Ba₅BiSi₂ [I4/mcm, no. 140] by DFT (r2SCAN) → barium 5p band centre (filled states only, valence band top at zero) -14.32 eV, silicon 3p band centre (filled states only, valence band top at zero) -1.45 eV, bismuth 6s band centre (filled states only, valence band top at zero) -10.45 eV
CeCsSeTe [P3̄m1, no. 164] by r2SCAN+rVV10 → tellurium 5s band centre (filled states only, valence band top at zero) -10.66 eV, Te 5p electron count per atom (filled states) 4.8, tellurium 5p band centre (filled states only, valence band top at zero) -2.14 eV, Se 4p electron count per atom (filled states) 4.8, selenium 4p band centre (filled states only, valence band top at zero) -2.57 eV